First-principles data

Task: estimate the HSE06-D3(BJ)//r²SCAN+rVV10 result for the etch step Cl2(g) → Cl (on 1 O and 1 Zn) + Cl (on 2 Zn), with the surface's Zn-O formed, and Zn-O parted (Cl2 breaking its Cl-Cl bond) on bare WZ ZnO (10-10) surface (1.34 nm² cell) (remark: not checked against measurements).
Answer: binding energy of the reactant to the surface (negative if bound) -0.70 eV and ΔE (separated reactants → product) -1.34 eV